| Formula | Symmetry | Theory | Result |
|---|---|---|---|
| Co3Ni5 | Cmmm, orthorhombic | r2SCAN | width of the hyperbolic range of photon energy 0.00 eV; chroma C* 0.0; lightness L* 85; redness a* 0.00; yellowness b* 0.0; least plasma energy over polarisations 6.69 eV |
| P4Rh6Sc | P-6, hexagonal | r²SCAN+rVV10 | width of the hyperbolic range of photon energy 0.00 eV; chroma C* 3; lightness L* 76; redness a* -3; yellowness b* 1; least plasma energy over polarisations 1.55 eV |
| NiAuGe2 | P-3m1 | r2SCAN | width of the hyperbolic range of photon energy 0.00 eV; chroma C* 9; lightness L* 83; redness a* 1; yellowness b* 9; least plasma energy over polarisations 4.74 eV |
| AlNSc2 | C2/c, monoclinic | r2SCAN | width of the hyperbolic range of photon energy 0.00 eV; chroma C* 1; lightness L* 73; redness a* 0.00; yellowness b* -1; least plasma energy over polarisations 1.19 eV |
| TiCrC2 | R-3m | r2SCAN | width of the hyperbolic range of photon energy 0.00 eV; chroma C* 3; lightness L* 76; redness a* -2; yellowness b* -1.4; least plasma energy over polarisations 4.27 eV |
| B8UY | Cmmm, orthorhombic | r2SCAN | width of the hyperbolic range of photon energy 0.00 eV; chroma C* 8; lightness L* 72.8; redness a* 3; yellowness b* 8; least plasma energy over polarisations 1.73 eV |
| InNZr2 MAX phase | - | r2SCAN | width of the hyperbolic range of photon energy 0.00 eV; chroma C* 3; lightness L* 79; redness a* -3; yellowness b* 2; least plasma energy over polarisations 3.61 eV |
| InNiSb | F-43m, cubic | r²SCAN+rVV10 | width of the hyperbolic range of photon energy 0.00 eV; chroma C* 8; lightness L* 84; redness a* -2; yellowness b* 8; least plasma energy over polarisations 5.10 eV |
| GaSn2Bi | I-42d | r²SCAN+rVV10 | width of the hyperbolic range of photon energy 0.00 eV; chroma C* 5; lightness L* 72.7; redness a* -1; yellowness b* -5; least plasma energy over polarisations 1.53 eV |
| Mo2ReV | Immm, orthorhombic | r2SCAN | width of the hyperbolic range of photon energy 0.00 eV; chroma C* 3; lightness L* 79.3; redness a* 2; yellowness b* -2; least plasma energy over polarisations 6.97 eV |
| AgCu2SbTe4 | I-42m | r²SCAN+rVV10 | width of the hyperbolic range of photon energy 0.00 eV; chroma C* 7; lightness L* 70; redness a* -2; yellowness b* 7; share of sunlight that a flat surface absorbs 62 % |
| Al10Re2Th | Cmcm, orthorhombic | r2SCAN | width of the hyperbolic range of photon energy 0.00 eV; chroma C* 1; lightness L* 81; redness a* -1; yellowness b* 1; least plasma energy over polarisations 2.12 eV |
| AgCoTb4 | F-43m, cubic | r2SCAN | width of the hyperbolic range of photon energy 0.00 eV; chroma C* 3; lightness L* 79.9; redness a* 3; yellowness b* -2; least plasma energy over polarisations 1.22 eV |
| C2Y3 | P-3m1, trigonal | r2SCAN | width of the hyperbolic range of photon energy 0.14 eV; chroma C* 3; lightness L* 69; redness a* 2; yellowness b* 2; least plasma energy over polarisations 1.05 eV |
| N4Y3Zr2 | P-3m1, trigonal | r2SCAN | width of the hyperbolic range of photon energy 0.00 eV; chroma C* 29; lightness L* 78; redness a* -9; yellowness b* 28; least plasma energy over polarisations 1.77 eV |
| Nb2Se | C2/m, monoclinic | r²SCAN+rVV10 | width of the hyperbolic range of photon energy 0.00 eV; chroma C* 3; lightness L* 77; redness a* 0.00; yellowness b* 3; least plasma energy over polarisations 2.16 eV |
| Rh3P2 | P-4m2 | r²SCAN+rVV10 | width of the hyperbolic range of photon energy 0.00 eV; chroma C* 3; lightness L* 76; redness a* 0.00; yellowness b* -3; least plasma energy over polarisations 3.50 eV |
| Bi3Ca9N2 | P-3m1, trigonal | r2SCAN | width of the hyperbolic range of photon energy 0.00 eV; chroma C* 19; lightness L* 56; redness a* -1; yellowness b* -19; least plasma energy over polarisations 1.90 eV |
| A15 V3Ge | Pm-3n | r2SCAN | width of the hyperbolic range of photon energy 0.00 eV; chroma C* 1; lightness L* 82; redness a* 1; yellowness b* 1; least plasma energy over polarisations 3.53 eV |
| Si2Y3 | P4/mbm, tetragonal | r2SCAN | width of the hyperbolic range of photon energy 0.00 eV; chroma C* 4; lightness L* 74; redness a* -4; yellowness b* 0.0; least plasma energy over polarisations 2.40 eV |
| Sc2Zr | C2/m, monoclinic | r2SCAN | width of the hyperbolic range of photon energy 0.00 eV; chroma C* 2; lightness L* 80; redness a* 0.00; yellowness b* -2; least plasma energy over polarisations 2.13 eV |
| Cu7Ni | Fm-3m, cubic | r2SCAN | width of the hyperbolic range of photon energy 0.00 eV; chroma C* 7; lightness L* 86.4; redness a* 0.00; yellowness b* 7; least plasma energy over polarisations 6.30 eV |
| InSnBi | Pnma | r²SCAN+rVV10 | width of the hyperbolic range of photon energy 0.00 eV; chroma C* 0.0; lightness L* 92; redness a* 0.00; yellowness b* 0.0; least plasma energy over polarisations 5.59 eV |
| Ti3AlO | Cmcm | r2SCAN | width of the hyperbolic range of photon energy 0.00 eV; chroma C* 3; lightness L* 77.7; redness a* -1; yellowness b* 2; least plasma energy over polarisations 2.12 eV |